crystal, system, method, remark, "minimum segregation energy over all sites, relative to the most stable bulk Al site (negative if bound) [eV]"
Si at the Σ3 (111)[1-10] symmetric tilt grain boundary (coherent twin) in fcc Al, 1.21 solute atoms per nm², PBEsol, the same calculation in r2SCAN missed its lab check; the solute's site lies off the boundary plane, -0.02